crystal & space group & system & functional & remark & result & experiment \\
\hline
B2 NiAl & Pm-3m & on the lattice of IrAl & PBE & - & near-Fermi-level density of states (DOS, window half-width ≈ 0.2 eV) 0.484 states/eV per atom; mean Fermi speed 6.729 10⁵ m/s; maximum site-projected spin moment 0.000 μB; Hill-averaged shear modulus G$_{H}$ 46.38 GPa; Young's modulus E in the Hill approximation 118.4 GPa; elastic tensor component C$_{11}$ 117.7 GPa & unstrained NiAl (B2, Pm-3m): shear modulus 71.5 GPa (298 K), Young's modulus 188 GPa (polycrystal, 298 K, stoichiometric); unstrained NiAl (Pm-3m): C11 204.6 GPa (single crystal) \\
GaInAsBi & P3m1 & -1% biaxial strain in the (11-20) plane & LDA & - & unit-cell edge length a 4.298 Å; c-axis length 7.051 Å; density ρ 6.831 g/cc; average nearest-neighbor distance 2.542 Å; minimum first-shell distance around In 2.617 Å; longest center-to-vertex distance in the In coordination polyhedron 2.847 Å & - \\
rhombohedral antimony arsenide & R3m & - & r²SCAN & - & near-Fermi-level density of states (DOS, window half-width ≈ 0.2 eV) 0.073 states/eV per atom & - \\
BeCdSi2P4 & I-4 & at 4 GPa & PBE & - & hole effective mass (harmonic mean over directions) 0.314 m₀ & - \\
trigonal Na$_{3}$AsP$_{2}$H$_{18}$ & P-3m1 & biaxial ε$_{∥}$ = +1.5%, (10-10) plane & PBEsol+D3 & doubtful: it includes the strain energy of another functional's geometry & ΔE vs. the undeformed cell 2.847 meV atom⁻¹ & - \\
rhombohedral NaSbSe$_{2}$ & R-3m & - & PBE+D3(BJ) & - & V/N 25.1 Å³/atom & - \\
orthorhombic KSn$_{3}$P$_{3}$ & Pnma & -2.4% uniaxial strain parallel to [010] & PBE & - & electron band mass 0.34 m₀ & - \\
rhombohedral tungsten disulfide & - & - & PBE+D3(BJ) & - & unit-cell edge length a 3.157 Å; c-axis length 18.12 Å; density ρ 7.894 g/cc; average nearest-neighbor distance 2.407 Å & a = 3.149, c = 18.434 Å (3R), density 7.73 g/cm³ (3R) \\
monoclinic AuInSn$_{3}$ & Cc & - & PBE & - & V/N 26.3 Å³/atom & - \\
tetragonal copper dialuminide & I4/mmm & biaxial ε$_{∥}$ = +2.4%, (001) plane & r²SCAN & - & out-of-plane strain normal to (001) -2.116 % & - \\
rhombohedral HfGe$_{5}$N$_{8}$ & R-3m & - & LDA & - & hole effective mass (harmonic mean over directions) 0.466 m₀ & - \\
orthorhombic BeCd$_{2}$HgS$_{4}$ & Pmm2 & - & PBEsol & - & V/N 21.8 Å³/atom & - \\